Calculated properties

When orthorhombic Al<sub>4</sub>AsAu<sub>3</sub>BaSr (Pmm2, no. 25) is calculated with SevenNet-0 (machine-learned potential), the volume is 22.5 Å³ per atom.
When tetragonal Al<sub>4</sub>Ni<sub>8</sub>ScTi<sub>2</sub>Zr (I4/mmm, no. 139) is calculated with PBEsol, the density of states within about 0.4 eV of the Fermi level is 0.704 states/eV per atom.
We ran r2SCAN on rhombohedral CdCl<sub>6</sub>Ti (R-3, no. 148) and found that its density is 3.277 g/cm³, its mean distance to the nearest neighbour is 2.387 Å, its lattice constant a is 6.205 Å, its lattice constant c is 17.01 Å and its mean distance from the Ti site to its 6 nearest neighbours is 2.350 Å.
We ran PBEsol+D3(BJ) on cubic AgCs<sub>2</sub>F<sub>6</sub>Sb (Fm-3m, no. 225) and found that its calculated band gap is 2.24 eV.
We ran SOGGA on Sr2HfO4 (I4/mmm) (at 15 GPa) and found that its volume is 13.6 Å³ per atom.
When orthorhombic Al<sub>2</sub>InP<sub>3</sub> (Imm2, no. 44) is calculated with r2SCAN, the bulk modulus is 83 GPa.
When hexagonal Mn<sub>5</sub>Ni (P-62m, no. 189) is calculated with optB88-vdW, the volume is 10.6 Å³ per atom.
When cubic NaO<sub>6</sub>Ra<sub>2</sub>Re (Fm-3m, no. 225) is calculated with PBEsol, the Poisson's ratio (Hill average) is 0.270, the longitudinal speed of sound in a polycrystal is 4.247 km/s, the transverse speed of sound in a polycrystal is 2.385 km/s and the elastic Debye temperature is 322.2 K.